DFT results

Al [Fm-3m], cleavage through a sheet of Rh on Al sites in the (111) plane, 3.63 Rh per nm² or 1 per 4 primitive cells of the plane, neutral cell, cut between atomic planes 2.30 Å apart; r2SCAN meta-GGA (remark: this method missed its lab check); segregation energy per Rh atom from the bulk to the relaxed fracture surface (negative for an embrittler): 0.09 eV; change in relaxed work of separation ΔW_sep/W_sep,0 relative to the pure crystal: 2.8 %
Cu [Fm-3m, no. 225], (111) cleavage through a layer of substitutional Rh on Cu sites, Rh coverage 4.52 atoms nm⁻² or 1 per 4 primitive 1×1 cells, no net cell charge, cleavage through a 2.06 Å interlayer gap; PBEsol on rescaled r2SCAN geometries (remark: the same calculation in r2SCAN missed its lab check); segregation energy per Rh atom from the bulk to the relaxed fracture surface (negative for an embrittler): 0.22 eV; change in relaxed work of separation ΔW_sep/W_sep,0 relative to the pure crystal: 4.8 %